DFT results

Ti on Ga's site next to interstitial H in β-Ga2O3 [C2/m] (charge +1, spin 1/2, on the Ga site with 6 O at a mean 2.00 Å, about C1 symmetry, nucleus: O with 2 Ga at 1.83 to 1.93 Å and 1 Ti at 1.99 Å, 1.99 Å from the atom with the most spin) was studied in PBEsol on HSE06 geometries, where its isotropic ¹⁷O hyperfine coupling a equals 1.98 MHz, its axial ¹⁷O hyperfine coupling b (A∥ = a + 2b) equals -2.42 MHz, its quadrupole coupling eQVzz/h of ¹⁷O equals -3.63 MHz and its net spin on the atom (in its Voronoi cell) equals 0.018 electrons.